At the PBE level, cubic BaTiO3 [Pm-3m, #221] (ε_biax = +1.2% in the (001) plane) shows an elastic strain energy of 3.451 meV per atom and a half-trace of the in-plane stress tensor (compression negative) of 3.488 GPa.

According to rigid-ion Morse (force field), TiSn2Si3O12 [P2, #3] (ε_biax = -1% in the (100) plane) has an elastic strain energy of 0.420 meV per atom and a half-trace of the in-plane stress tensor (compression negative) of -0.418 GPa.